Simulation summary

formula  symmetry  method  remark  highest optical phonon frequency at Γ [cm-1]
Al4N2PAs  No. 6  HSE06  without LO-TO splitting  668